The initial uptake of Mo(C6H6)2 with no inhibitor on Cu with native oxide, represented by Cu<sub>2</sub>O(100) bearing 5.6 bridging OH/nm², compared to a-SiO<sub>2</sub> bearing 4.1 OH/nm² (P<sub>prec</sub> = 10 Pa) was studied in transition-state theory on r2SCAN+rVV10 (no better than guessing on published processes) (remark: this method missed its lab check on sticking probabilities; first steps on ideal surfaces, not a film's selectivity; one patch of a glass that a learned potential made; the limits are for a further step that takes 1 s or no time; the slab has a lower form; this approach missed its lab check on selectivity; uptake on SiO2 may be too low; uptake on oxidised Cu may be too low), where its lower bound on log₁₀(r_Cu,ox/r_SiO<sub>2</sub>) for oxidized Cu at 150 °C equals -6.7, its lower bound on log₁₀(r_Cu,ox/r_SiO<sub>2</sub>) for oxidized Cu at 250 °C equals -5.2, its lower bound on log₁₀(r_Cu,ox/r_SiO<sub>2</sub>) for oxidized Cu at 350 °C equals -4.4, its upper limit of log10 of the uptake rate on oxidized Cu over that on SiO<sub>2</sub> at 150 °C equals -1.5, its upper limit of log10 of the uptake rate on oxidized Cu over that on SiO<sub>2</sub> at 250 °C equals 1.6 and its upper limit of log10 of the uptake rate on oxidized Cu over that on SiO<sub>2</sub> at 350 °C equals 3.7.